Simulation summary

According to optB88-vdW//rev-vdW-DF2, Co(CH3C(O)CC(CH3)O)(acac) adsorbed on Co/Si-terminated CoSi2(110) (acac: acetylacetonate) (remark: the same calculation in rev-vdW-DF2 missed its lab check) has a ΔEf [Co(s), CH4(g), H2O(g), H2(g) reference] of 8.76 eV.
According to rev-vdW-DF2, the band of the Hf-O stretch of O bonded to three Hf (mixed with the antisymmetric Hf-O stretch of O bonded to three Hf; the lower in wavenumber of 2 such; one mode per cell) at the reacting site after the step O-H* + O-HfCl3* → (O)2HfCl2* + HCl (earlier: HfCl4 binds at O-H and loses Cl as HCl; one surface proton had also moved) on hydroxylated monoclinic HfO2(001), with 7.6 bridging OH per nm² (1.1 nm² cell) (remark: not checked against measurements; the product may have lower forms; less sure, as it couples to atoms that were held) has an IIR per cell (E ⊥ surface) of 0.1 km/mol.
According to r2SCAN, an O atom (bonded to 3 In; 3.80 Å from the defect) at an O vacancy with one H 3.0 Å away (charge -1; as H on metal; the missing O was bonded to 1 Ga and 2 Zn; the metals nearest to the vacant site are Ga at 1.6 Å, Zn at 1.7 Å, Zn at 2.0 Å, Zn at 3.0 Å and Zn at 3.2 Å) in In-Ga-Zn oxide (amorphous, 5:1:3 metal atomic ratio) (remark: not checked against measurements; a learned potential made the glass; it may ionize in a larger cell; metals trap two of the electrons, and in HSE06 such forms are almost never as stable as charge +1; without the cell's charged background, about 0.2 eV higher per unit of positive charge; with the core hole its sign may differ) has an initial-state oxygen 1s core-electron binding energy minus its mean value in the film without defects of -0.46 eV and an initial-state O 1s core-level binding energy shift relative to the same atom in the defect-free structure of -0.04 eV.
According to r2SCAN, interstitial W at the 90° Shockley partial in Si in Fd-3m (Burgers vector 1/6⟨112⟩, line along ⟨110⟩, glide plane (111), core structure: glide set, with the single-period reconstruction, one defect per 15.4 Å of line) has a nearest-neighbor distance of W at the dislocation core, charge state 0 of 2.35 angstrom, a Löwdin Q(W), core site, charge state 0 of 0.09 e, a distance from the dislocation core center to the most stable site, q = 0 of 1.0 angstrom and a percentage excess in Voronoi volume, in the pristine core, at its preferred site in charge state 0 of 2.1 %.
According to PBEsol ΔSCF on r²SCAN+rVV10 geometries, a C atom (in C7H9; bonded to 2 H and 2 C) of the adsorbed product of the step Ru(EtCp)2 → Ru(EtCp)* + EtCp* on Ir(111) with a quarter monolayer of O adsorbed at fcc hollows in a (2×2) pattern (0.98 nm⁻² coverage) (remark: its lab check passed, but had no case like this; the product may have lower forms) has a C 1s BE (vs. EF, one-point calibration to experiment) of 284.63 eV.
At the r²SCAN+rVV10 level, a single W adatom on Cu(111) with Sb in a quarter of its top layer (remark: functionals disagree on its spin; the added element's arrangement is assumed) shows a d_min(adatom–Cu) at the saddle point of the lowest-energy hopping path of 2.36 angstrom, a transition-state height above the clean surface's topmost atom, for the lowest-barrier hop of 1.17 angstrom, a Bader charge at the saddle point for the most favorable hop of 0.38 e and a Hirshfeld spin moment (absolute value) of the diffusing adatom at the top of the lowest hopping barrier of 2.81 μB.
At the PBEsol on r²SCAN geometries level, Ge on Ta's site in amorphous Ir45Ta55 (mean over sites) (remark: not checked against measurements; a learned potential made the glass; only 2 sites gave a value) shows an E_f of the substitutional defect relative to bulk Ge and bulk Ta of -0.14 eV.
According to HSE06, a Ti_B center in c-BN (charge 0, spin 1/2, about D2d symmetry, nucleus: B with 4 N at 1.56 Å, 3.62 Å from the atom with the most spin, mean of 2 alike) (remark: in a test radical the isotropic part was over 25% off the all-electron value) has an isotropic ¹¹B hyperfine coupling constant of 0.00 MHz and a ¹¹B anisotropic hyperfine constant b (A∥ = a + 2b) of 0.51 MHz.
According to r²SCAN+rVV10//rev-vdW-DF2, Ni(CH2CHCH2)2 on the Ni-terminated (100) surface of δ-Ni2Si (axes b < a < c) bearing 5.7 Cl atoms per nm² (lateral cell area: 1.05 nm²) (remark: the same calculation in rev-vdW-DF2 missed its lab check on clean surfaces) has an adsorbate binding energy (negative = attractive) of -2.02 eV.
At the r2SCAN level, an O atom (bonded to 1 In and 3 Zn at 1.94 to 2.11 Å) in a-In-Zn-O (cation ratio In:Zn = 1:2) (quenched structure 6, no defects) (remark: such values missed their lab check; a learned potential made the glass) shows a ¹⁷O quadrupolar coupling constant C_Q of 1.67 MHz and an EFG asymmetry parameter η of 0.69.
At the harmonic transition-state theory on r²SCAN+rVV10//rev-vdW-DF2 level, the surface reaction CH2CHCH2_ads → CH2CHCH_ads + H_ads on single-crystal Rh(100) (remark: the same calculation in rev-vdW-DF2 missed its lab check on barriers) shows a log10 of the forward rate constant in s⁻¹ at 200 °C of 10.6, a log10 of the forward rate constant in s⁻¹ at 300 °C of 10.9, a log10 of the forward rate constant in s⁻¹ at 400 °C of 11.2 and a log10 of the reverse rate constant in s⁻¹ at 300 °C, per site at unit coverages of 8.2.
At the HSE06 level, a nearest-neighbor Ta_Hf–Y_Hf pair in HfZrO4 in Pc (polar orthorhombic phase, Hf and Zr in alternate (001) planes, charge +1, spin 1/2, about C1 symmetry, nucleus: Ta with 7 O at 1.93 to 2.20 Å, part of the defect, 4.32 Å from the atom with the most spin) (remark: transition-metal guests' couplings missed their lab check; a lower, rearranged state exists; the PAW potential made test molecules' isotropic parts too large; the isotropic part lacks core polarization; in a test radical the isotropic part was over 25% off the all-electron value) shows a principal ¹⁸¹Ta HFCC (lowest in magnitude) of -0.06 MHz, a principal ¹⁸¹Ta HFCC (second largest in magnitude) of 0.14 MHz and a ¹⁸¹Ta A-tensor principal component with the largest absolute value of 1.11 MHz.
According to DD-r²SCAN, a nearest-neighbor Zr_Ga–Va_Ga pair in β-Ga2O3 (Ga sites: CN = 4 to O, d_avg = 1.84 Å, and CN = 4 to O, d_avg = 1.84 Å, M = 1 μB (q = +1), 2 μB (q = 0), metastable at q = +1) (remark: it has rearranged away from the named sites; one charge is never the lowest (negative U); may be a broken-symmetry spin state; its two charges lie on unlike sites; from an extrapolated curve; such values missed their lab check) has a Franck–Condon shift dFC in charge state +1, from the geometry of charge state 0 of 1.23 eV and a Huang–Rhys factor in charge state +1, starting from the geometry of charge state 0 of 34.
At the r²SCAN+rVV10 level, Be+Ti co-substituted AlN in the zinc blende structure (cation site fractions: Be 4.17%, Ti 4.17%) (relaxed lattice parameters and positions (zero stress), one Al44Be2Ti2N48 SQS, no configurational averaging) (remark: not checked against measurements) shows a lattice parameter a of 4.362 angstrom.
At the LAK with a full core hole on r²SCAN geometries level, an O atom (neighbours Ga at 1.85 Å (which has 4 O), Zn at 1.91 Å (4 O), Zn at 2.04 Å (4 O), Zn at 2.09 Å (4 O)) in a-Ga-Zn-O (cation ratio Ga:Zn = 1:5) (sample 5, generated by quenching, no defect introduced, smeared by 1 eV, energy axis anchored to the peak position measured for ZnO) (remark: such values missed their lab check; a learned potential made the glass) shows an O K-edge absorption onset at a cross section of 0.25 Mb of 532.69 eV, an intensity-weighted mean energy of the O K-edge absorption (528–548 eV) of 538.64 eV, an O K-edge XANES peak energy (peak 1 of 2) of 535.3 eV and a position of the 2nd of 2 oxygen K-edge absorption peaks of 537.6 eV.
At the HSE06 ΔSCF on r²SCAN+rVV10 geometries level, a Mo atom (bonded to 5 Cl, and to O of the surface) of intact adsorbed MoCl5 on low-cristobalite SiO2 (101) facet terminated by single silanols at 4.9/nm² (0.61 nm⁻² coverage) (remark: not checked against measurements; about the mean of a spin-split line; less sure for a transition metal in a compound) shows a Mo 3d5/2 XPS binding-energy shift relative to Mo bonded to 6 C in gas-phase molybdenum hexacarbonyl of 4.17 eV.
At the PBEsol on HSE06 geometries level, a nearest-neighbor Hf_Al–Li_Al pair in wurtzite AlN (charge 0, spin 1/2, about C1 symmetry, nucleus: Al with 4 N at 1.87 to 1.91 Å, 1.91 Å from the atom with the most spin) shows a ²⁷Al quadrupolar coupling constant of 4.73 MHz and a Voronoi spin population of the atom of 0.002 electrons.
According to finite-field PBEsol, those unreacted O-H bonds that were held in place (4 per cell) around the step O-H* + O-ZnEt* → (O)2Zn* + C2H6 (earlier: ZnEt2 binds at O-H and loses Et as C2H6) on OH-terminated amorphous InGaZnO4 (6.9 OH nm⁻²) (A_cell = 1.2 nm²) (remark: not checked against measurements; one small patch, and a learned potential made the glass; each bond is taken as a local mode) has a total IR int. of their str. modes (before step, out-of-plane E-field) of 28 km/mol.
According to RPBE, zinc at the coincidence-lattice interface of molybdenum (110) with the oxygen-terminated (0001) face of α-quartz SiO2 (areal solute density 1/1.19 nm⁻², commensurate 17:6 surface cells, θ = 4.7°, ε(SiO2) = -0.9%, -4.3%) (remark: not checked against measurements; an idealized interface, with no sites tried inside the SiO2; the partner has distorted) has a min E_seg vs. substitutional solute in bulk Mo (E_seg < 0: segregation favored) of -0.81 eV.
According to HSE06, an O vacancy with added H and OH near the interface of Si4O5N2 on Si(001) (0.3 Å from interface 1 on the amorphous Si4O5N2 side) (remark: one site in one model; shallow levels aren't counted; a lower structure may be missing; its depth differs with its charge) has a charge state of lowest formation energy over the whole Si band gap of 0.00 e.
According to PBEsol on HSE06 geometries, a nearest-neighbor Al_Zr–Ta_Zr pair in baddeleyite (ZrO2) (charge +1, spin 1/2, about C1 symmetry, nucleus: Al with 6 O at 1.85 to 2.07 Å, part of the defect, 2.07 Å from the atom with the most spin) (remark: a lower, rearranged state exists; the isotropic part lacks core polarization) has an isotropic component of the aluminum-27 hyperfine interaction of -17.1 MHz and an axial part b of the aluminum-27 hyperfine interaction (A∥ = A_iso + 2b) of 0.53 MHz.
At the HSE06 level, As on N's site next to Fe on Ga's site in wurtzite GaN in P63mc (charge -1, spin 2, about C1 symmetry, nucleus: Ga with 4 N at 1.90 to 1.96 Å, 3.27 Å from the atom with the most spin) (remark: the isotropic part lacks core polarization) shows an A_iso(⁶⁹Ga) of 8.85 MHz and an anisotropic part (A∥ − a_iso)/2 of the ⁶⁹Ga hyperfine interaction of 0.68 MHz.
At the optB86b-vdW on r²SCAN geometries level, dissolved Sb in NbSi2 in P6_222 (rich limits from the elemental reference phases or the onset of spontaneous vacancy formation, neglecting secondary compound phases) (remark: not checked against measurements) shows a Q_int (equilibrium, Nb-rich, from the most stable site) of 6.07 eV and a Q_int (equilibrium, Si-rich, from the most stable site) of 5.27 eV.
According to rev-vdW-DF2, an ordered monolayer of the alcohol C8H18O (R-OH → RO* + H*, R = octyl, H* on a surface anion) on clean MgO(100) surface (4.55 molecules/nm², 2 per cell) (remark: this kind of calculation missed its lab check; such changes were mostly too negative; protons moved, so the layer isn't quite the equation's product) has a coating-induced vacuum level shift without band bending of 0.03 eV.
At the HSE06 on r²SCAN geometries level, In-Ga-Zn oxide (amorphous, 1:4:1 metal atomic ratio) (no defects) (remark: such values missed their lab check, which had only other elements; a learned potential made the glass) shows a mean absolute ¹¹⁵In quadrupolar coupling constant C_Q averaged over 8 quenched samples of 210 MHz, a mean ¹¹⁵In NQCC magnitude (C_Q, lowest of 8 quenched configurations) of 176 MHz, a mean absolute ¹¹⁵In quadrupolar coupling constant C_Q (maximum of 8 quenched samples) of 238 MHz and a 1σ dispersion of the mean absolute C_Q(¹¹⁵In) over 8 quenched samples of 22 MHz.
According to r2SCAN, a Zn atom (bonded to 3 O; to 4 O without the defect; 1.67 Å from the defect) at an O vacancy (charge 0; the missing O was bonded to 4 Zn; nearest metals Zn at 1.7 Å, Zn at 1.7 Å, Zn at 1.8 Å, Zn at 2.4 Å and Zn at 3.2 Å) in amorphous In-Zn oxide (In:Zn = 1:5) (remark: not checked against measurements; a learned potential made the glass; with the core hole its sign may differ) has an initial-state zinc 1s core-electron binding energy minus its mean value in the film without defects of 0.74 eV and an initial-state Zn 1s core-level binding energy shift relative to the same atom in the defect-free structure of 0.64 eV.
At the rev-vdW-DF2 level, CF3CCHC(CF3)O adsorbed on Al/Cu-terminated θ-CuAl2(101) (remark: this method missed its lab check) shows a formation energy ΔEf with respect to gaseous H2O, CH4, HF and H2 of 7.80 eV.
According to RPBE//rev-vdW-DF2, the reaction AlH(Me-amd)* → AlH* + Me-amd* on Al/Ru-terminated RuAl(110) (Me-amd: N,N'-dimethylacetamidinate) (remark: this method puts whole depositions too far uphill) has an energy of reaction with all species adsorbed separately of 1.30 eV.
According to ωB97M-V/SMD//B3LYP-D4, the aqueous cleavage of the Si-O bond of Si(CH3)(OH)2-OSiH3 (a cluster model of a low-k organosilicate) by H3PO4 (4 further explicit waters, etchant at 1 mol/L, associative path) (remark: this method missed its lab check) has a complexation free energy at 25 °C (reactant complex minus separated reactants) of 21.5 kJ/mol, a G_rel of the 1st TS (forming Si–O bond, 25 °C, zero at separated reactants) of 74.5 kJ/mol, a G(adduct intermediate) − G(separated reactants) at 25 °C of 70.7 kJ/mol, a relative Gibbs energy of TS2 (Si-O cleavage and H transfer, 25 °C, separated reactants = 0) of 82.2 kJ/mol and a Gibbs free energy of the product complex relative to the separated reactants at 25 °C of 24.1 kJ/mol.
According to r²SCAN-D4/SMD//B3LYP-D4, the aqueous cleavage of the Si-O bond of Si(OSiH3)2(OH)-OSiH3 (a cluster model of SiO2) by H3PO4 with H3O⁺ (3 further explicit waters, etchant at 1 mol/L, its parts already together, associative path) (remark: this method missed its lab check; the change with temperature is unreliable) has a log10 of the per-bond transition state theory rate in s⁻¹ at 80 °C with 1 M preformed etchant complex of 0.0 and a log10 of the per-bond transition state theory rate in s⁻¹ at 160 °C with 1 M preformed etchant complex of 0.1.
According to HSE06-D3(BJ)//r²SCAN+rVV10, the etch step Br2(g) → Br (on a further H) + Br (on the site's own Ge and its neighbour Ge), with the surface's Ge-Ge (the named bond) and Ge-Ge and Ge-H parted, which frees HBr (the first reaction of Br2 near the Ge-Ge back bond of (*Ge)(*GeH)GeBr2; once the site has reacted with 1 HBr) on Ge(110), with one H on each top Ge atom (1.36 nm² cell) (remark: r2SCAN+rVV10 missed its lab check on barriers; a lower path may exist; another bond may react more easily) has an activation energy from the adsorbed state of 0.49 eV, a transition state energy with respect to the separated reactants of -0.01 eV and an Ea,rev of 0.82 eV.
According to r2SCAN, an O vacancy with added H near the interface of amorphous SiO2 on amorphous InGaZnO4 (3.1 Å into the amorphous InGaZnO4 from interface 2) (remark: one site in one model; not checked against measurements) has a binding energy with respect to atomic H (positive = exothermic binding), q = +1 → +1 of 3.11 eV and a binding energy of H relative to a free H atom (positive if bound), Fermi level at the CBM of amorphous InGaZnO4 of 3.02 eV.